DFT results

At the r2SCAN level, the neutral As_Na defect in AsNaS2 [Cc] (32-atom cell) shows an average outward movement of the atoms coordinating the defect site of -0.090 Å and a maximum host-atom displacement of 1.225 Å.
According to HSE06, the (11-20) La2LiO6Ta surface [R-3] (11.3 Å film) (remark: doubtful: the cells may differ in a second way, such as a distortion that only some of them made, so their differences needn't come from the stated change) has a calculated VBM–CBM gap of 5.31 eV.
At the PBEsol level, the (1 0 1) Ag3Pd4 surface [I4/mmm] (8.3 Å film) shows a workfunction of 4.72 eV.
At the r²SCAN+SOC level, the Ag_Ru defect (site 2 of 3) in Al7Rh2Ru5 [P2/m] (1 in 10) (remark: doubtful: it includes the strain energy of another functional's geometry) shows a ΔE_sub of 0.63 eV.
At the PET-MAD-S 1.6 (machine-learned potential) level, the neutral V_Au defect in Au2BaCaSb2 [P-3m1] (24-atom cell, from the pure elements) shows an E_form of 0.93 eV.
According to r2SCAN, the (100) surface of Sr2MgRhO6 [I4/m] (11.0 Å film) (remark: not the ground state) has a mean nearest-neighbour distance of 2.039 Å, a distance between the top and bottom atomic planes of the slab of 10.31 Å and a minimum nearest-neighbour distance of 1.835 Å.
At the PBEsol level, the Bi_Sn defect (site 1 of 3) in Ga3MgSn4Sr2 [C222] (1 in 12) shows a D(E) averaged from about 0.4 eV below to about 0.4 eV above E_F of 0.365 states/eV per atom.
According to rVV10, a 2D form of AlPSSi [P3m1] (1 layer) has an electron effective mass of 0.42 m_e.
At the SevenNet-0 (machine-learned potential) level, Cu3NbNiTi3 [Pmm2] shows a formation energy of -0.16 eV atom⁻¹.
At the PBEsol level, the (11-20) ClHNiO surface [P6_3mc] (5.0 Å film) shows a magnetic moment per atom of 0.50 Bohr magnetons per atom.
According to HSE06, N2SbU2 [P-3m1] has a calculated VBM–CBM gap of 0.00 eV.
At the r2SCAN level, Au2Cu4La3 [C2/m] shows a unit-cell parameter a of 11.00 Å, a lattice constant b of 4.381 Å and a length of lattice vector c of 8.655 Å.
According to PBEsol, the (11-20) CuIO6Sr surface [P312] (5.1 Å film) has an E_surf of 0.93 J m-2.
At the LDA (VWN) level, CrMnPt6 [P4/mmm] shows a magnetic moment per atom of 0.83 Bohr magnetons per atom.
At the HSE06 level, the P_Se defect (next to 2 Ge, 3 Li and 1 Zr) in GeLi2Se4Zr [P2/m] (12.5% P) shows a calculated HOMO-LUMO gap of 0.000 eV.
At the PET-OMat-S (machine-learned potential) level, AgBa4MgSn4 [Cm] shows a volume of 35.2 Å3/atom.
At the PBEsol level, the (100) surface of Ca2MoO5 [C2] (12.9 Å film) shows an E_vac − E_CBM of 2.92 eV.
At the r2SCAN level, S4SeZn5 [I-4] shows an electron effective mass of 0.18 m_e.
According to r2SCAN, the (0 1 0) CoNi2Se4 surface [C2/m] (7.2 Å film) has a workfunction of 5.13 eV.
According to MS0, BaLaNO [Pmc2_1] has a calculated maximum gap around the Fermi energy of 1.601 eV and a calculated HOMO-LUMO gap of 1.601 eV.
According to PBEsol, Ta2Mo [P-3m1] (remark: without LO-TO splitting) has a maximum zone-center phonon frequency (no LO-TO splitting) of 216 1/cm.
According to r2SCAN, Al6NiRh5 [Immm] (remark: doubtful: the average over energy may be far from the value at the Fermi level itself, and can even change the other way) has a D(E) averaged from about 0.4 eV below to about 0.4 eV above E_F of 0.380 states/eV per atom.
According to MS-PBEl, the Tl_Ga defect in MAX-phase CGaTi2 (1 in 8) has a D(E) averaged from about 0.4 eV below to about 0.4 eV above E_F of 0.360 states/eV per atom.
According to SevenNet-l3i5 (machine-learned potential), the Pb_Si defect (9-fold site) in Rh3ScSi7 [R-3c] (1 in 28) has a ΔE_sub of 2.17 eV.
According to r2SCAN, AgAuY6Zn4 [I4/mmm] has a D(E) averaged from about 0.4 eV below to about 0.4 eV above E_F of 0.683 states/eV per atom and a mixing enthalpy with respect to P4/mmm Y3AgZn2 and P4/mmm Y3AuZn2 of -1.426 meV atom⁻¹.
At the r2SCAN level, Cl6RbW [R-3m] (remark: doubtful: a missing or small moment may come from starting with too little spin, or none) shows a calculated VBM–CBM gap of 0.00 eV.
According to TASK, the neutral V_O defect (site 2 of 3) in a sheet of As2O3 (20-atom cell) has a calculated maximum gap around the Fermi energy of 3.630 eV and a calculated HOMO-LUMO gap of 3.630 eV.
According to r2SCAN, As2La2O2RuZr [P-4m2] has a D(E) averaged from about 0.4 eV below to about 0.4 eV above E_F of 0.270 states/eV per atom.
According to MACE-MPA-0 (machine-learned potential), O4RhTa [P2/c] (remark: without LO-TO splitting) has a maximum zone-center phonon frequency (no LO-TO splitting) of 720 1/cm.
At the PBEsol+D3(BJ) level, BBrCl4La4 [C2/m] shows a calculated VBM–CBM gap of 0.00 eV.
At the PBEsol level, the Mo_Co defect in Co2Si2Zr [I4/mmm] (1 in 10) shows a D(E) averaged from about 0.4 eV below to about 0.4 eV above E_F of 0.658 states/eV per atom.
At the r2SCAN level, the (1 0 0) BiCY3 surface [P4/mbm] (10.3 Å film) shows a workfunction of 2.85 eV.